With DFT-HSE06, we obtain for BiGaCl6 (R-3) an atomic volume of 25.5 Å³ per atom.
Calculations on SO2 (Aea2) (under uniaxial strain of +2% in the [010] direction, other dimensions fixed) with GW (G₀W₀@r²SCAN) yield a calculated energy band gap of 7.15 eV.
Calculations on GeSi5 (P-3m1) ([0001] axis strained uniaxially by -1%) with HSE06@PBE yield a calculated lowest direct band-gap energy E_dir of 1.695 eV.
With DFT-PBEsol, we obtain for MgFe2TaO6 (R3) (remark: not the ground state) a ΔHf of -2.03 eV/atom.
With DFT (LDA), we obtain for Hf2RuPdP2 (P-4m2) an effective mass of electrons of 0.66 mₑ.
With Stillinger-Weber (force field), we obtain for Cd2Hg2ZnSe3S2 (Cm) (+1% biaxial strain in the (100) plane) a ΔE vs. the undeformed cell of 1.712 meV atom⁻¹ and a half-trace of the in-plane stress tensor (compression negative) of 1.066 GPa.
With DFT-PBEsol, we obtain for TiCr2Ag9 (P4/mmm) (lattice fixed to that of TiCr2Pt9) a bulk elastic modulus of 220 GPa.
Calculations on Nb4V4Ru4Al3Ga (P-43m) with DFT-HSE06 yield a net magnetic moment μ of 0.75 μB per atom.